Calculated properties

Q: What does derived from a symmetry test for piezoelectricity give for AlSb(BO3)2 in R-3?
A: The piezoelectric sensing figure of merit of a clamped film is 0.0 GV/m.